Calculated properties

formula, space group, case, theory, remark, surface energy γ [J m⁻²]
Zn3Ni2Nb, P4/mmm, "(110) surface, 8.1 Å film", GGA-PBEsol, -, 1.9
ilmenite-type TiNiO3, -, "(11-20) surface, 10.0 Å film", PET-OMat-S (machine-learned potential), not the ground state, 1.3
Nb5W4, I4/mmm, "(110) surface, 13.7 Å film", HSE06 hybrid DFT, doubtful: it includes the strain energy of another functional's geometry, 2.8
Rb2Se5, C2/m, "(010) surface, 17.0 Å film", r2SCAN meta-GGA, -, 0.3
La2Rh3Zn, P63/mmc, "(10-10) surface, 14.5 Å film", r2SCAN meta-GGA, -, 1.3
RbAgO2, C2/c, "(100) surface, 16.3 Å film", HSE06 hybrid DFT, -, 0.4
VTaN, P3m1, "(11-20) surface, 7.5 Å film", PET-OMat-S (machine-learned potential), -, 2.7
β-GaAgO2, -, "(010) surface, 10.6 Å film", GGA-PBEsol, -, 1.0
GaAgMg2S4, I-42m, "(100) surface, 11.4 Å film", SevenNet-0 (machine-learned potential), -, 0.8
AlRu2Nb, P4/mmm, "(110) surface, 8.7 Å film", GGA-PBEsol, -, 2.5
eta-Ni3Ti, P63/mmc, "(0001) surface, 6.2 Å film", SevenNet-l3i5 (machine-learned potential), -, 1.8
PdRuLa2, Fm-3m, "(110) surface, 10.1 Å film", r2SCAN+SOC, doubtful: it includes the strain energy of another functional's geometry, 0.8